DFT results

[HSE] Cu2CrS4 (space group I-42m): ε∞ = 7.39, optical index n = 2.72, birefringence = 0.439, sub-bandgap reflectance = 0.214, high-frequency polarizability α∞ = 22.0 Å³ per formula unit
[r²SCAN] triclinic Bi4MgO8 (space group P1): ε∞ = 5.92, ε0 − ε∞ = 17.4, optical index n = 2.43, birefringence = 0.265, sub-bandgap reflectance = 0.174, high-frequency polarizability α∞ = 30.0 Å³ per formula unit
[r2SCAN and HSE06] pyrochlore gadolinium hafnate: ε∞ = 4.06, ε0 − ε∞ = 30.9, optical index n = 2.01, birefringence = 0.000, sub-bandgap reflectance = 0.113, high-frequency polarizability α∞ = 17.6 Å³ per formula unit
[r²SCAN] tetragonal ZnGaAlSe4 (space group I-4): ε∞ = 6.22, ε0 − ε∞ = 2.89, optical index n = 2.49, birefringence = 0.006, sub-bandgap reflectance = 0.183, high-frequency polarizability α∞ = 25.7 Å³ per formula unit
[HSE] K3Lu(PO4)2 (space group P21/m): ε∞ = 2.55, optical index n = 1.60, birefringence = 0.037, sub-bandgap reflectance = 0.053, high-frequency polarizability α∞ = 16.4 Å³ per formula unit
[r²SCAN] monoclinic Cd2P3Cl (space group C2/c): ε∞ = 7.61, ε0 − ε∞ = 5.86, optical index n = 2.76, birefringence = 0.238, sub-bandgap reflectance = 0.219, high-frequency polarizability α∞ = 22.3 Å³ per formula unit
[HSE] tetragonal Ba4ZnTiTa2O12 (space group P4/mmm): ε∞ = 4.61, optical index n = 2.15, birefringence = 0.000, sub-bandgap reflectance = 0.133, high-frequency polarizability α∞ = 35.0 Å³ per formula unit
[HSE] orthorhombic yttrium oxyfluoride (YOF) (space group Pbca): ε∞ = 3.12, optical index n = 1.77, birefringence = 0.034, sub-bandgap reflectance = 0.077, high-frequency polarizability α∞ = 3.90 Å³ per formula unit; vs expt.: YOF (orthorhombic): refractive index 1.76 (at 589 nm)
[r2SCAN and r2SCAN+rVV10] monoclinic BaIn2As2 (space group P2/m): ε∞ = 12.0, ε0 − ε∞ = 7.09, optical index n = 3.47, birefringence = 0.159, sub-bandgap reflectance = 0.305, high-frequency polarizability α∞ = 27.7 Å³ per formula unit
[r²SCAN] half-Heusler HfCoBi (space group F-43m): ε∞ = 18.2, ε0 − ε∞ = 8.35, optical index n = 4.27, birefringence = 0.000, sub-bandgap reflectance = 0.385, high-frequency polarizability α∞ = 11.8 Å³ per formula unit
[r²SCAN] orthorhombic K2CdPb (space group Cmcm): ε∞ = 13.2, ε0 − ε∞ = 5.10, optical index n = 3.64, birefringence = 0.611, sub-bandgap reflectance = 0.323, high-frequency polarizability α∞ = 29.7 Å³ per formula unit
[HSE] monoclinic LaAgSe2 (space group P2_1/c): ε∞ = 8.05, optical index n = 2.84, birefringence = 0.127, sub-bandgap reflectance = 0.229, high-frequency polarizability α∞ = 16.7 Å³ per formula unit
[HSE] orthorhombic KY2CuS4 (space group Cmcm): ε∞ = 5.35, optical index n = 2.31, birefringence = 0.175, sub-bandgap reflectance = 0.157, high-frequency polarizability α∞ = 25.7 Å³ per formula unit
[HSE] Gd5Y11O24 (space group P1): ε∞ = 3.61, optical index n = 1.90, birefringence = 0.001, sub-bandgap reflectance = 0.096, high-frequency polarizability α∞ = 67.5 Å³ per formula unit
[r²SCAN] rhombohedral sodium hexanitroiridate(III) (Na3Ir(NO2)6) (space group R-3m): ε∞ = 2.84, ε0 − ε∞ = 2.26, optical index n = 1.68, birefringence = 0.121, sub-bandgap reflectance = 0.065, high-frequency polarizability α∞ = 24.3 Å³ per formula unit
[HSE] cubic Cu3B7O13Br (space group F-43c): ε∞ = 3.43, optical index n = 1.85, birefringence = 0.000, sub-bandgap reflectance = 0.089, high-frequency polarizability α∞ = 22.8 Å³ per formula unit
[HSE] monoclinic BiAl(BO3)2 (space group C2): ε∞ = 2.88, optical index n = 1.70, birefringence = 0.141, sub-bandgap reflectance = 0.067, high-frequency polarizability α∞ = 12.4 Å³ per formula unit
[r²SCAN] orthorhombic NaGe3P3 (space group Pmc2_1): ε∞ = 8.40, ε0 − ε∞ = 2.39, optical index n = 2.90, birefringence = 0.592, sub-bandgap reflectance = 0.237, high-frequency polarizability α∞ = 27.1 Å³ per formula unit
[HSE] orthorhombic LuMn2O5 (space group Pbam): ε∞ = 5.36, optical index n = 2.32, birefringence = 0.307, sub-bandgap reflectance = 0.158, high-frequency polarizability α∞ = 12.1 Å³ per formula unit
[r²SCAN] monoclinic TaNbO5 (space group Cc): ε∞ = 5.09, ε0 − ε∞ = 31.3, optical index n = 2.26, birefringence = 0.274, sub-bandgap reflectance = 0.149, high-frequency polarizability α∞ = 12.6 Å³ per formula unit
[HSE] Co3(C2O4)(SeO3)2 (space group C2/m): ε∞ = 3.25, optical index n = 1.80, birefringence = 0.149, sub-bandgap reflectance = 0.082, high-frequency polarizability α∞ = 21.4 Å³ per formula unit
[r²SCAN] tetragonal Ca3BN3 (space group P4/mmm): ε∞ = 4.88, ε0 − ε∞ = 10.8, optical index n = 2.21, birefringence = 0.364, sub-bandgap reflectance = 0.142, high-frequency polarizability α∞ = 13.7 Å³ per formula unit
[r2SCAN and r2SCAN+rVV10] monoclinic SrSnS2 (space group P2_1/c): ε∞ = 7.52, ε0 − ε∞ = 10.1, optical index n = 2.74, birefringence = 0.088, sub-bandgap reflectance = 0.217, high-frequency polarizability α∞ = 17.0 Å³ per formula unit
[r²SCAN] Cu2MgIn2S5 (space group Cm): ε∞ = 7.35, ε0 − ε∞ = 2.86, optical index n = 2.71, birefringence = 0.059, sub-bandgap reflectance = 0.212, high-frequency polarizability α∞ = 34.9 Å³ per formula unit
[r2SCAN and HSE06] Ca2CuO2Cl2 (space group I4/mmm): ε∞ = 3.74, ε0 − ε∞ = 8.22, optical index n = 1.93, birefringence = 0.117, sub-bandgap reflectance = 0.101, high-frequency polarizability α∞ = 12.9 Å³ per formula unit
[r2SCAN and r2SCAN+rVV10] 1T-zirconium disulfide: ε∞ = 8.09, ε0 − ε∞ = 21.9, optical index n = 2.84, birefringence = 0.840, sub-bandgap reflectance = 0.230, high-frequency polarizability α∞ = 11.5 Å³ per formula unit; vs expt.: electronic permittivity 9.23 (in the basal plane, infrared reflectivity), refractive index 3.14 (at 589 nm, middle principal value)
[HSE] NaNdFeWO6 (space group P21): ε∞ = 4.42, optical index n = 2.10, birefringence = 0.101, sub-bandgap reflectance = 0.126, high-frequency polarizability α∞ = 15.4 Å³ per formula unit
[HSE] orthorhombic Ba2MoO5 (space group Pna2_1): ε∞ = 4.05, optical index n = 2.01, birefringence = 0.070, sub-bandgap reflectance = 0.113, high-frequency polarizability α∞ = 14.9 Å³ per formula unit
[HSE] olivine-type Ca2SiSe4: ε∞ = 4.60, optical index n = 2.14, birefringence = 0.090, sub-bandgap reflectance = 0.132, high-frequency polarizability α∞ = 25.4 Å³ per formula unit
[HSE] Sr3MnSi2O8 (space group P-3m1): ε∞ = 3.10, optical index n = 1.76, birefringence = 0.046, sub-bandgap reflectance = 0.076, high-frequency polarizability α∞ = 18.1 Å³ per formula unit
[HSE] hexagonal BaSnSeS (space group P6_3mc): ε∞ = 8.02, optical index n = 2.83, birefringence = 0.328, sub-bandgap reflectance = 0.228, high-frequency polarizability α∞ = 22.1 Å³ per formula unit
[r²SCAN] monoclinic MgSn(PO4)2 (space group C2/m): ε∞ = 2.89, ε0 − ε∞ = 4.99, optical index n = 1.70, birefringence = 0.034, sub-bandgap reflectance = 0.067, high-frequency polarizability α∞ = 12.6 Å³ per formula unit